First-principles data

| Compound | Symmetry | System | Theory | Remark | Result |
|---|---|---|---|---|---|
| Mg3Cd5Se8 | Pm | neutral missing selenium atom (site 1 of 6), 32-atom simulation cell | HSE06 hybrid DFT | - | calculated maximum bandgap in the neighbourhood of the Fermi energy 2.663 eV; calculated energy gap between occupied and unoccupied states 2.663 eV |
| Ba3YSb3 | C2/c | - | B3LYP | - | calculated maximum bandgap in the neighbourhood of the Fermi energy 1.292 eV; calculated energy gap between occupied and unoccupied states 1.292 eV |
| Sr5Cu2O8 | I4/mmm | neutral missing strontium atom (site 1 of 2), 45-atom simulation cell | DD-RSH-CAM | doubtful | calculated maximum bandgap in the neighbourhood of the Fermi energy 1.427 eV |
| LiNi2IO6 | R3 | neutral antisite iodine on the lithium sublattice, 40-atom simulation cell | LDA+U | - | calculated maximum bandgap in the neighbourhood of the Fermi energy 0.871 eV; calculated energy gap between occupied and unoccupied states 0.000 eV |